Crystal & Space group & Theory & Remark & Enthalpy of mixing ΔH$_{mix}$ from the P4mm end members Hg$_2$Mg$_2$S$_3$Te and Sn$_2$Mg$_2$S$_3$Te [meV per atom] \\
\hline
orthorhombic Mg$_2$HgSnS$_3$Te & Imm2, #44 & HSE06 & doubtful: it includes the strain energy of another functional's geometry & 9.084 \\